{"compound": "a-In–Ga–Zn–O with cation ratio In:Ga:Zn = 1:3:6", "system": "hydroxyl's O at interstitial H (charge -1; with two electrons trapped on metals)", "method": "r2SCAN ΔSCF", "remark": "a learned potential made the glass; without the cell's charged background, about 0.2 eV higher per unit of positive charge; some sites may ionize in a larger cell; some sites include a lasting rearrangement of the glass; most sites are probably less stable than at charge +1", "core-level O 1s binding-energy shift (relative to its element's mean in the defect-free film, mean over 16 sites) [eV]": 1.11, "core-level O 1s binding-energy shift (relative to its element's mean in the defect-free film, lowest of 16 sites) [eV]": -0.05, "core-level O 1s binding-energy shift (relative to its element's mean in the defect-free film, highest of 16 sites) [eV]": 2.10, "core-level O 1s binding-energy shift (relative to its element's mean in the defect-free film, mean over the 6 sites where it's bonded to 1 Ga and 2 Zn) [eV]": 1.41, "core-level O 1s binding-energy shift (relative to its element's mean in the defect-free film, mean over the 3 sites where it's bonded to 2 Zn) [eV]": 0.53}